Simulation summary

According to r²SCAN, rhombohedral TaNaSi2P4 [No. 160] has a ρ of 4.26 g/cc, an atomization energy per atom of 4.43 eV per atom and a density of states at the Fermi level of 0.196 per eV per atom.
According to r²SCAN, Hf5TaC6 [C2/m] has a ρ of 12.98 g/cc, an energy above the convex hull of competing phases of -3 meV atom⁻¹, an atomization energy per atom of 8.17 eV per atom and a density of states at the Fermi level of 0.15 per eV per atom.
At the r2SCANh level, tetragonal gallium bismuth arsenide Ga19BiAs20 [No. 82] shows a ρ of 5.42 g/cc.
According to r2SCAN+U, triclinic Ba4Fe3CrS8O32 [No. 2] has a ρ of 3.87 g/cc and an energy above the convex hull of competing phases of 35 meV atom⁻¹.
At the r²SCAN level, trigonal Sr-Ca-Ir compound SrCaIr4 [No. 164] shows a ρ of 13.54 g/cc, an energy above the convex hull of competing phases of 33 meV atom⁻¹, an atomization energy per atom of 5.82 eV per atom and a density of states at the Fermi level of 0.73 per eV per atom.
According to r²SCAN, KBaHO [P4/nmm] has a ρ of 3.73 g/cc, an energy above the convex hull of competing phases of 19 meV atom⁻¹ and an atomization energy per atom of 3.52 eV per atom.
At the r²SCAN level, CuAu-I-type platinum manganese shows a ρ of 14.13 g/cc, an atomization energy per atom of 5.21 eV per atom and a density of states at the Fermi level of 0.088 per eV per atom.
At the r²SCAN level, Ir4Be3Zn2 [I4/mmm] shows a ρ of 14.50 g/cc, an energy above the convex hull of competing phases of 56 meV atom⁻¹, an atomization energy per atom of 5.19 eV per atom and a density of states at the Fermi level of 0.55 per eV per atom.
At the r²SCAN level, trigonal TlZr7Hf3C9Sb [No. 156] shows a ρ of 8.67 g/cc, an energy above the convex hull of competing phases of 20 meV atom⁻¹, an atomization energy per atom of 7.23 eV per atom and a density of states at the Fermi level of 0.21 per eV per atom.
At the r2SCAN+rVV10 level, Zn3Al2Sn3N8 [Pc] shows a ρ of 5.95 g/cc, an energy above the convex hull of competing phases of 17 meV atom⁻¹ and an atomization energy per atom of 4.35 eV per atom.
According to r2SCAN+rVV10, tetragonal gadolinium iridium telluride Gd5IrTe4 [No. 87] has a ρ of 8.40 g/cc, an energy above the convex hull of competing phases of 19 meV atom⁻¹, an atomization energy per atom of 5.37 eV per atom and a density of states at the Fermi level of 0.35 per eV per atom.
At the r²SCAN level, triclinic vanadium tungsten molybdenum oxide V2W3MoO17 [No. 2] shows a ρ of 5.31 g/cc, an energy above the convex hull of competing phases of 73 meV atom⁻¹ and an atomization energy per atom of 6.04 eV per atom.
At the GGA-PBEsol level, orthorhombic Pa-Cu-Au compound Pa2CuAu3 [No. 69] shows a ρ of 16.14 g/cc, an energy above the convex hull of competing phases of 8 meV atom⁻¹ and a density of states at the Fermi level of 0.89 per eV per atom.
At the r2SCAN+rVV10 level, monoclinic HgWO4 (mercuric tungstate) [No. 15] shows a ρ of 9.31 g/cc, an energy above the convex hull of competing phases of -35 meV atom⁻¹ and an atomization energy per atom of 5.16 eV per atom. As measured, it has a density of 9.212 g/cm³ (monoclinic).
According to r²SCAN, monoclinic Pt-Ag-Au compound Pt4Ag3Au5 [No. 8] has a ρ of 17.49 g/cc, an energy above the convex hull of competing phases of 7 meV atom⁻¹, an atomization energy per atom of 4.08 eV per atom and a density of states at the Fermi level of 0.39 per eV per atom.
At the r²SCAN level, tetragonal MoNb4Ge5Sb5 [No. 85] shows a ρ of 8.42 g/cc, an energy above the convex hull of competing phases of 23 meV atom⁻¹, an atomization energy per atom of 4.53 eV per atom and a density of states at the Fermi level of 0.27 per eV per atom.
According to r²SCAN, triclinic Ga2Cs2TeSe3 [No. 1] has a ρ of 4.32 g/cc, an energy above the convex hull of competing phases of 20 meV atom⁻¹ and an atomization energy per atom of 3.20 eV per atom.
According to r²SCAN, rhombohedral lithium germanide Li3Ge [No. 166] has a ρ of 2.59 g/cc, an energy above the convex hull of competing phases of -1 meV atom⁻¹, an atomization energy per atom of 2.53 eV per atom and a density of states at the Fermi level of 0.15 per eV per atom.
At the r2SCAN+rVV10 level, cubic MgTe (magnesium telluride) [No. 216] shows a ρ of 3.78 g/cc, an energy above the convex hull of competing phases of -492 meV atom⁻¹ and an atomization energy per atom of 3.19 eV per atom. Experiment gives MgTe (phase not stated) a density of 3.86 g/cm³ and a cohesive energy of 2.86 eV per atom (heats of formation).
At the r2SCAN+rVV10 level, Tl2Ge3S4 [P-3m1] shows a ρ of 6.17 g/cc, an energy above the convex hull of competing phases of 162 meV atom⁻¹, an atomization energy per atom of 3.49 eV per atom and a density of states at the Fermi level of 0.02 per eV per atom.
According to r2SCAN+D4, triclinic VMoO6H [No. 2] has a ρ of 3.95 g/cc and an energy above the convex hull of competing phases of 34 meV atom⁻¹.
According to r²SCAN, cubic TaAlSrBaO6 [No. 216] has a ρ of 7.17 g/cc, an energy above the convex hull of competing phases of 11 meV atom⁻¹ and an atomization energy per atom of 6.57 eV per atom.
According to r²SCAN, trigonal Ti9C6Bi2 [No. 162] has a ρ of 6.36 g/cc, an energy above the convex hull of competing phases of 57 meV atom⁻¹, an atomization energy per atom of 6.21 eV per atom and a density of states at the Fermi level of 0.49 per eV per atom.
According to r²SCAN, Cu3PS4 [Pmn21] has a ρ of 4.24 g/cc, an energy above the convex hull of competing phases of -63 meV atom⁻¹ and an atomization energy per atom of 3.72 eV per atom.
According to r²SCAN, tetragonal strontium calcium copper nitride SrCa3Cu4N4 [No. 115] has a ρ of 4.58 g/cc, an energy above the convex hull of competing phases of 6 meV atom⁻¹ and an atomization energy per atom of 4.19 eV per atom.
At the r²SCAN level, GaAlSb2 [Pmm2] shows a ρ of 4.84 g/cc, an energy above the convex hull of competing phases of 1 meV atom⁻¹ and an atomization energy per atom of 3.12 eV per atom.
At the r²SCAN level, hexagonal Fe5Ge3B [No. 193] shows a ρ of 8.23 g/cc, an atomization energy per atom of 4.54 eV per atom and a density of states at the Fermi level of 0.457 per eV per atom.
According to r²SCAN, triclinic GdGe17Si6O47F [No. 1] has a ρ of 3.96 g/cc, an energy above the convex hull of competing phases of 88 meV atom⁻¹ and an atomization energy per atom of 5.36 eV per atom.
At the r²SCAN level, rhombohedral Li2SiB3 [No. 166] shows a ρ of 1.67 g/cc, an energy above the convex hull of competing phases of 33 meV atom⁻¹ and an atomization energy per atom of 4.62 eV per atom.
According to r²SCAN, hexagonal hafnium tungsten carbide HfW4C5 [No. 194] has a ρ of 15.09 g/cc, an energy above the convex hull of competing phases of 47 meV atom⁻¹, an atomization energy per atom of 7.94 eV per atom and a density of states at the Fermi level of 0.10 per eV per atom.
According to r²SCAN, tetragonal ZrHf2CN2 [No. 129] has a ρ of 11.21 g/cc, an energy above the convex hull of competing phases of 17 meV atom⁻¹, an atomization energy per atom of 7.61 eV per atom and a density of states at the Fermi level of 0.24 per eV per atom.
According to r²SCAN, GaAs (gallium monoarsenide) has a ρ of 5.28 g/cc, an energy above the convex hull of competing phases of -454 meV atom⁻¹ and an atomization energy per atom of 3.31 eV per atom. Experimentally, it has a density of 5.31 g/cm³ (zincblende, 300 K) and a cohesive energy of 3.26 eV per atom (printed per chemical bond, four bonds per atom pair).